Calculated properties

a Ge dangling bond (backed by two Si and one Ge) near the interface of SiO2 on relaxed Si0.5Ge0.5(001), 0.5 Å into the Si0.5Ge0.5 from interface 2, total charge 0, reaction: Ge-H + HF → Ge-F + H2; r2SCAN + harmonic transition-state theory (remark: one path at one site in one model; the products have a lower arrangement; only H's modes are counted; no tunnelling; not checked against measurements); hydrogen/deuterium rate ratio of the back reaction at 125 °C: 2.3; hydrogen/deuterium rate ratio of the back reaction at 400 °C: 2.0